r2SCAN+D3(BJ) predicts that Br substituting for Cl (site 2 of 2) in monoclinic HgTi2Cl4 [C2/m] (6.25% Br) (remark: doubtful) has a unit-cell parameter a of 18.46 Å.
r2SCAN meta-GGA gives P substituting for C (next to 3 Mo and 3 Ta) in Ta2Mo5C3N4 [P-6m2] (16.7% P) a unit-cell parameter a of 2.932 Å, a c of 20.23 Å, an avg. dopant–NN distance (6 neighbors) of 2.485 Å and a volumetric strain based on volume per atom of 2.638 %.